LC-ωPBE-D3(BJ)/SMD//B3LYP-D4 gives the aqueous cleavage of the Si-N bond of Si(NH2)F2-NHSiH3 (a cluster model of silicon nitride) by HO2⁻ (keeping its O-O bond) (3 further explicit waters, etchant at 1 mol/L, associative path) (remark: this method missed its lab check; the change with temperature is unreliable; ωB97M-V's Si-N barriers are far below those from measured etch rates) a common logarithm of the transition-state theory (TST) rate per bond per second in 1 molar etchant at 80 °C of 6.3.
r2SCAN-D4/SMD//B3LYP-D4 predicts that Si–N bond cleavage by aqueous OH⁻ in the silicon nitride cluster model SiF3-NHSiF3 (3 additional explicit water molecules, 1 M etchant, associative mechanism) (remark: this method missed its lab check; the change with temperature is unreliable; ωB97M-V's Si-N barriers are far below those from measured etch rates) has a common logarithm of the transition-state theory (TST) rate per bond per second in 1 molar etchant at 80 °C of 1.9.
LC-ωPBE-D3(BJ)/SMD//B3LYP-D4 gives water-induced rupture of the Si–Si bond in the model SiGe cluster Si(OH)3-Si(GeH3)3 in aqueous medium (in neat water with 3 additional explicit waters, direct route without adduct formation) (remark: this method missed its lab check; the change with temperature is unreliable) a log10 of the reaction rate per bond in 1/s from the Eyring equation for pure water at 80 °C of -2.9 and a log10 of the reaction rate per bond in 1/s from the Eyring equation for pure water at 160 °C of -1.7.
ωB97M-V/C-PCM//B3LYP-D4 predicts that hydrolysis of the In–As bond in the InAs cluster model In(OH)2(H2O)-AsH2 by H2O in aqueous solution (pure-water hydrolysis, 6 explicit water molecules added) (remark: this method missed its lab check; the change with temperature is unreliable; the metal has fewer neighbors than in many solids, so may react far more easily than its film; the metal may hold too few waters; ωB97M-V's barriers on metals are below measured ones) has a log10 of the reaction rate per bond in 1/s from the Eyring equation for pure water at 80 °C of -6.8 and a log10 of the reaction rate per bond in 1/s from the Eyring equation for pure water at 160 °C of -3.3.
PBE0-D3(BJ)/SMD//B3LYP-D4 predicts that aqueous-phase rupture of the Si–O linkage by the HF/H3O⁺ pair in titanium silicate modeled as the cluster Si(OH)3-OTi(OH)3 (explicit solvation by 3 extra waters, 1 molar etchant in preassociated form, associative channel) (remark: this method missed its lab check; the change with temperature is unreliable; the metal has fewer neighbors than in many solids, so may react far more easily than its film; the metal may hold too few waters; forms with a further bridge, which can be much lower, were left out) has a log10 of the Eyring rate constant per bond (s⁻¹) at 80 °C and 1 M preassociated etchant of 7.4.
PBE0-D3(BJ)/SMD//B3LYP-D4 predicts that the wet-etch step in which aqueous OH⁻ breaks the Si-O bond of the SiO2 cluster model Si(OSiH3)(OH)2-OSiH3 (2 additional explicit water molecules, 1 M etchant, associative mechanism) (remark: this method missed its lab check; the change with temperature is unreliable) has a common logarithm of the transition-state theory (TST) rate per bond per second in 1 molar etchant at 80 °C of 3.6.
r2SCAN-D4/SMD//B3LYP-D4 gives the reaction in which the OH⁻ anion, accompanied by the N(CH3)4⁺ cation, splits the Si–O bond of Si(CH3)2(OH)–OSi(OH)3 (a cluster model of a low-permittivity organosilicate) in water (explicit solvation by 3 extra waters, 1 molar etchant in preassociated form, associative channel) (remark: this method missed its lab check; the change with temperature is unreliable) a log10 of the Eyring rate constant per bond (s⁻¹) at 80 °C and 1 M preassociated etchant of -0.8.
PBE0-D3(BJ)/SMD//B3LYP-D4 gives the aqueous reaction of H3PO4 with Si(NH2)3–NH2 (a molecular model of silicon nitride) to cleave the Si–N linkage (6 additional explicit water molecules, 1 M etchant, associative mechanism) (remark: this method missed its lab check; the change with temperature is unreliable; ωB97M-V's Si-N barriers are far below those from measured etch rates) a common logarithm of the transition-state theory (TST) rate per bond per second in 1 molar etchant at 80 °C of 6.2 and a common logarithm of the transition-state theory (TST) rate per bond per second in 1 molar etchant at 160 °C of 7.8.